ZrTi2Cu (space group Immm) by r²SCAN → density of electronic states at ε_F 0.92 per eV per atom
La2AgO (space group Cmcm) by r²SCAN → density of electronic states at ε_F 0.67 per eV per atom